Computed values

[binary-encounter-Bethe (BEB) theory on Hartree-Fock orbitals with an ωB97M-V threshold] gaseous SbMe2(NHMe), name: dimethyl(methylamido)antimony (remark: not checked against measurements): total EI cross section (10 eV) = 0.502 Å², total EI cross section (12 eV) = 1.36 Å², total EI cross section (15 eV) = 2.91 Å², total EI cross section (20 eV) = 6.45 Å², total EI cross section (30 eV) = 11.4 Å², total EI cross section (50 eV) = 15.2 Å²
[binary-encounter-Bethe (BEB) theory on Hartree-Fock orbitals with an ωB97M-V threshold] gaseous Pd(PF3)3, name: tris(trifluorophosphine)palladium (remark: not checked against measurements; Hartree-Fock's electronic state may differ from DFT's): total EI cross section (10 eV) = 0.0699 Å², total EI cross section (12 eV) = 0.493 Å², total EI cross section (15 eV) = 1.41 Å², total EI cross section (20 eV) = 3.34 Å², total EI cross section (30 eV) = 8.98 Å², total EI cross section (50 eV) = 15.5 Å²